First-principles data

compound, case, functional, remark, result
pristine GaN(10-10), "C atom (in CH3Al; bonded to 3 H and Al) of reacted AlMe3 (split into CH3Al (on Ga and N) and 2 × CH3 (on Ga)), areal coverage of 1.01 per square nanometer", r2SCAN on r2SCAN+rVV10 geometries, other products may be lower, ground-state Bader charge of C -0.76 e; q_Bader(C) with the core hole (hole charge included) -1.41 e; adsorbate's uptake of Bader electrons in response to core ionisation (overstates the charge transfer) 0.20
a-SiO2 with 2.1 OSiMe3/nm² and 2.1 OH/nm², "C atom (in C3H6O; bonded to 3 H and C; one of 2 alike) of reacted acetone (turned into C4H9O (with CH3 from the slab, on Si)), areal coverage of 0.69 per square nanometer", r2SCAN on r2SCAN+rVV10 geometries, "one small patch, and a learned potential made the glass; the surface is metastable, as it has a lower form; other products may be lower", ground-state Bader charge of C -0.04 e; q_Bader(C) with the core hole (hole charge included) -1.11 e; adsorbate's uptake of Bader electrons in response to core ionisation (overstates the charge transfer) 0.23; CLS_max − CLS_min for C 1s over like atoms (initial state) 0.07 eV
clean Cu(111) surface, "C atom (bonded to 3 H and Si) of intact adsorbed SiMe(NMe2)3, areal coverage of 1.14 per square nanometer", r2SCAN on r2SCAN+rVV10 geometries, -, ground-state Bader charge of C -0.78 e
bare (0001) face of beta-Si3N4, "C atom (bonded to 4 F) of intact adsorbed CF4, areal coverage of 0.67 per square nanometer", r2SCAN on r2SCAN+rVV10 geometries, "the surface is metastable, as it has a lower form; at best metastable, as a reacted form is lower; less sure, as electrons probably drifted into a level that the hole pulls down", q_Bader(C) with the core hole (hole charge included) 1.49 e; adsorbate's uptake of Bader electrons in response to core ionisation (overstates the charge transfer) 0.43